| Formula | Space group | System | Functional | Remark | Result |
|---|---|---|---|---|---|
| baddeleyite-type HfO2 | - | F-La pair (F_{i}–La_{Hf}) | DFT-HSE06 | the host may rearrange around La_Hf–F_i(0) | metastable E(0/−) - E_VBM 2.31 eV; metastable E_CBM - E(0/−) 3.38 eV |
| HfZrO4 | Pc | H-Mg pair (H_{i}–Mg_{Hf}), ordered alloy structure | DFT-HSE06 | the host may rearrange around Mg_Hf–H_i(+1) | metastable E(+/0) - E_VBM 1.26 eV; metastable E_CBM - E(+/0) 4.32 eV |
| monoclinic ZrO2 | P21/c | Sc-La pair (Sc_{Zr}–La_{Zr}) | DFT-HSE06 | - | metastable E(−/2−) - E_VBM 1.25 eV; metastable E_CBM - E(−/2−) 3.96 eV |
| theta-Al2O3 | - | H-Ga pair (H_{i}–Ga_{Al}) | DFT-HSE06 | - | metastable E(+/0) - E_VBM 5.45 eV; metastable E_CBM - E(+/0) 1.12 eV; metastable E(0/−) - E_VBM 3.21 eV; metastable E_CBM - E(0/−) 3.36 eV |
| wurtzite GaN | P63mc | vacancy-C pair (V_{Ga}–C_{N}) | DFT-HSE06 | C_N–v_Ga(+2) can rearrange into a lower defect; C_N–v_Ga can rearrange into a lower defect | metastable E(3+/2+) - E_VBM 0.36 eV; metastable E_CBM - E(3+/2+) 2.83 eV; metastable E(2+/+) - E_VBM 1.87 eV; metastable E_CBM - E(2+/+) 1.33 eV |